Within PBE+D3(BJ), a (11-20)-oriented ordered Zn0.5Hg0.5Te surface [R3m] (11.3 Å thick) is found to have a calculated E_g (direct) of 0.818 eV.
Experimentally, bulk Ga0.5In0.5As (alloy, F-43m) has a band gap of 0.75 eV. Within HSE06 hybrid DFT, the (11-20) surface of CuPt-ordered GaInAs2 [R3m] (6.2 Å film) is found to have a calculated E_g (direct) of 1.280 eV.
ordered InSe0.75S0.25 [C2/m] was studied in PBE+D3(BJ), where its calculated E_g (direct) equals 0.467 eV.
Experiment gives bulk Sb2S3 (Pnma) a smallest direct gap of 1.72 eV (single crystal, optical absorption). Within PBE+D3(BJ), a 2D sheet of Sb2S3 (antimony sulfide) [C2/m] (2-layer) is found to have a calculated E_g (direct) of 1.058 eV.
Within HSE06@PBE, the (110) surface of NbN [I41md] (17.5 Å film) is found to have a calculated E_g (direct) of 0.823 eV.
A film, in (010) orientation, of ordered In0.5Ga0.5N (thickness ≈ 12 Å, indices referred to the ordered cell, Sc substituted for the outermost In) was studied in DFT (PBEsol), where its calculated E_g (direct) equals 1.017 eV.
SnPb2S2Se [P3m1] was studied in HSE06@PBE, where its calculated E_g (direct) equals 0.459 eV.
The (11-20) surface of CdZnO2 [P3m1] (3.4 Å film) was studied in PBE+D4, where its calculated E_g (direct) equals 1.550 eV.
Within HSE06@PBE, a (010)-oriented ordered In0.25Al0.75N surface [Cm] (4.8 Å thick) is found to have a calculated E_g (direct) of 2.325 eV.
a (010)-oriented SnHfO4 surface [Cmmm] (10.4 Å thick) was studied in HSE06 hybrid DFT, where its calculated E_g (direct) equals 2.943 eV.
Experiment gives bulk ZnSe (wurtzite, P63mc) a band gap of 2.83 eV. Within HSE06@PBE, the (10-10) surface of wurtzite ZnSe [P63mc] (3.5 Å film) is found to have a calculated E_g (direct) of 3.327 eV.
a (11-20)-oriented ordered HgS0.5Te0.5 surface [P3m1] (8.8 Å thick) was studied in DFT-LDA, where its calculated E_g (direct) equals 0.802 eV.